DFT results

According to hybrid DFT (HSE06), a complex of an O antisite on the N site and a vacant N site in sinoite (disilicon dinitride oxide) (charge -1, spin 1/2, about C1 symmetry, nucleus: Si with 1 O at 1.68 Å, 2 N at 1.76 to 1.80 Å and 1 Si at 2.36 Å, 2.36 Å from the atom with the most spin) (remark: the isotropic part lacks core polarization) has a ²⁹Si HFC A<sub>xx</sub> (principal value of smallest magnitude) of -133 MHz, a ²⁹Si principal hyperfine coupling constant (intermediate in magnitude) of -141 MHz and a ²⁹Si HF tensor principal value A<sub>ii</sub> (largest in magnitude) of -190 MHz.

At the RPBE on r2SCAN+rVV10 geometries level, a slab of hexagonal wurtzite AlN(0001) in contact on both sides with the (0001) surface of short-circuited hafnium electrodes (8 cation planes thick, hcp Hf strained to fit the film, single domain) (remark: the same calculation in HSE06 missed its lab check; an interface reacted) shows an electron injection barrier at the electrode from which the polarization points away of 2.04 eV, an n-type Schottky barrier with polarisation pointing towards the interface of 2.43 eV, a hole Schottky barrier height with polarization pointing away from the interface of 2.32 eV and a hole Schottky barrier height with polarization pointing toward the interface of 1.92 eV.

At the PBE0-D3(BJ)//ωB97X-D3(BJ) level, the gas-phase ion-pair formation e⁻ + GaMe(O2CH) → Ga(O2CH)⁺ + CH3⁻ + e⁻ (remark: not checked against measurements) shows a thermochemical threshold at 0 K of 10.39 eV.

According to optB88-vdW//r2SCAN+rVV10, the reaction Mo(PhEt)2 → C16H19Mo* + H* (by C-H scission; Mo(PhEt)2 = bis(ethylbenzene)molybdenum) at a full inhibitor layer of 3-hexyne (bound by hexyne → C6H9* + ½ H2; 3.4 per nm²) on bare (110) face of tungsten (1.48 nm² cell) (remark: not checked against measurements; a structure isn't fully relaxed) has an E<sub>TS</sub> − E(separated reactants) of 1.13 eV, a shift of the transition-state energy by the inhibitor, inhibited less uninhibited surface, each at its best site of 4.02 eV and a reaction energy with the products still adsorbed, referenced to the separated reactants of 0.58 eV.

At the ωB97M(2)//PBE0-D3(BJ) level, the gas-phase reaction Mo(EtCp)(CO)2(NO) → Mo(EtCp)(CO)2 + NO (remark: not checked against measurements; a ground state's spin is unsure) shows an enthalpy of bond dissociation at 298 K of 359.2 kJ mol⁻¹.

According to LAK ΔSCF on r2SCAN geometries, the nearest metal to an H on metal at an O vacancy holding one H (charge -1; with two electrons trapped on metals) in a-InGaZnO (In:Ga:Zn = 4:2:3) (remark: not checked against measurements; a learned potential made the glass; without the cell's charged background, about 0.2 eV higher per unit of positive charge; most sites may ionize in a larger cell; some sites include a lasting rearrangement of the glass; most sites are probably less stable than at charge +1) has a ΔE<sub>B</sub>(In 3d) relative to the In average in the defect-free film (mean of 5 sites where the atom is In) of 0.14 eV, a minimum In 3d core-level binding-energy shift over 5 In sites (relative to the In mean in the defect-free film) of -0.29 eV and an In 3d core-level shift (CLS) from the mean In 3d BE of the defect-free film, maximum across the 5 sites that are In of 0.51 eV.

According to LAK on r2SCAN geometries, a Ga atom (bonded to 4 O; 2.49 Å from the defect) at interstitial H (charge +1; as a hydroxyl; nearest metals Ga at 2.4 Å, Ga at 2.5 Å, Ga at 2.5 Å, Ga at 2.7 Å and In at 3.2 Å) in a-InGaZnO (In:Ga:Zn = 1:3:2) (remark: such values missed their lab check; a learned potential made the glass) has a nuclear quadrupole coupling constant C_Q of ⁷¹Ga of -17.5 MHz.

According to harmonic transition-state theory on rev-vdW-DF2, CF<sub>2</sub>(ads) → CF(ads) + F(ads) on the Rh(211) surface (remark: this method missed its lab check on barriers) has a log10(k<sub>1</sub>/s⁻¹), forward step, T = 200 °C of 6.4, a log10(k<sub>1</sub>/s⁻¹), forward step, T = 300 °C of 7.5, a log10(k<sub>1</sub>/s⁻¹), forward step, T = 400 °C of 8.3 and a log10 of the site-normalized backward rate constant in s⁻¹ at unit coverages, 300 °C of -0.1.

According to r2SCAN+rVV10, the reaction N-H* + SiMe3(NMe2) → N-SiMe3* + HNMe2 (first ligand exchange) on NH<sub>2</sub>/NH-terminated β-Si<sub>3</sub>N<sub>4</sub>(10-10) (4.5 NH<sub>2</sub> nm⁻², 4.5 NH nm⁻²) (1.32 nm² cell) has a net Bader charge of the reacting H atom at the saddle point of 0.46 e and a net Bader charge of the reacting Si atom at the saddle point of 2.93 e.

According to PBE0-D3(BJ)//ωB97X-D3(BJ), the reaction LaCl<sub>2</sub>(g) + e⁻ → LaCl(g) + Cl⁻(g) (remark: not checked against measurements; a ground state's spin is unsure) has a thermochemical threshold at 0 K of 1.68 eV.

According to a collision-limit estimate on PBE0-D3(BJ), the gas-phase reaction TaCl5(NHMe2) → TaCl5 + HNMe2 (remark: not checked against measurements) has a log10 of the upper limit to the high-pressure-limit rate constant (s⁻¹) at 200 °C of 5.5, a log10 of the upper limit to the high-pressure-limit rate constant (s⁻¹) at 300 °C of 7.7 and a log10 of the upper limit to the high-pressure-limit rate constant (s⁻¹) at 400 °C of 9.3.

According to HSE06 (partly with r2SCAN force constants) + T-matrix and Boltzmann transport, substitutional Li in α-germanium (charge -3, Li relaxed off the site, like an interstitial beside a vacancy, no free-carrier scattering, 1e20 defects/cm³, 300 K, relaxation-time approximation) (remark: the same calculation in r2SCAN missed its lab check on dopants that give free carriers; rough, as its electronic state depends on the k-points; rough, as an atom is too loosely held to be harmonic) has a frequency below which phonons contribute 50% of κ<sub>L</sub> of 0.74 THz and a phonon MFP Λ at κ<sub>cum</sub>/κ<sub>L</sub> = 50% of 1300 nm.

According to CCSD(T)//ωB97X-D3(BJ), gaseous OsS2 (name: osmium disulfide) (remark: not checked against measurements) has a vertical ionization energy of 8.63 eV and an adiabatic electron affinity of 2.93 eV.

According to optB88-vdW//rev-vdW-DF2, the elementary step SiCl<sub>3</sub>F* + * → SiCl<sub>3</sub>* + F* on TaSi<sub>2</sub>(10-12) with Si termination (remark: not checked against measurements) has a reaction energy relative to isolated adsorbed species, without coadsorbate interactions of -0.41 eV.

At the DFT (LDA) level, ZrO<sub>2</sub> (Pca2₁) doped with Ce at 6.25% of the cation sublattice ((111) film at -3% biaxial strain, one quasi-random Zr30Ce2O64 cell, uniform polarization reversal with oxygen crossing the cation planes, through Pbcm) (remark: not checked against measurements) shows an energy barrier for polarization reversal of 102.7 meV per formula unit, an energy difference between the reversed and initial states at fixed dopant positions of 8.4 meV per formula unit and a c-axis spontaneous polarization, half the polarization change on switching of 66.1 μC/cm².

According to r2SCAN+rVV10, one He atom in a-ZrSiO<sub>4</sub> (at one cell's bottleneck, in a ring of 3 Zr, 2 Si and 5 O atoms, centred 1.99 Å from the nearest atom of the undisturbed glass, closest contact He to O 2.15 Å) (remark: a learned potential made the glass) has a distance covered in the barrier-crossing hop of 2.5 Å, a largest net atomic displacement in the glass network on barrier crossing of 0.2 Å, a saddle-point energy of that single hop relative to its higher-energy endpoint (lower-precision settings) of 0.04 eV and a migration energy E<sub>m</sub> for that individual jump from its deeper side, computed with coarser settings of 0.27 eV.